{"compound": "wurtzite AlN", "space_group": "P63mc", "system": "Ca on Al's site next to Ti on Al's site, charge -1, spin 1/2, about Cs symmetry, nucleus: Al with 4 N at 1.84 to 1.90 Å, 3.16 Å from the atom with the most spin, mean of 2 alike", "method": "PBEsol on HSE06 geometries", "²⁷Al CQ [MHz]": -2.85, "Voronoi spin population of the atom [electrons]": 0.003}
{"compound": "θ-alumina", "system": "V_O-Ga_Al complex, charge -1, spin 1/2, on the Al site with 4 O at a mean 1.77 Å and the O site with 3 Al at a mean 1.79 Å, about C1 symmetry, nucleus: Al with 3 O at 1.81 to 1.88 Å and 1 Ga at 2.42 Å, 2.99 Å from the atom with the most spin", "method": "PBEsol on HSE06 geometries", "²⁷Al CQ [MHz]": -7.80, "Voronoi spin population of the atom [electrons]": 0.181}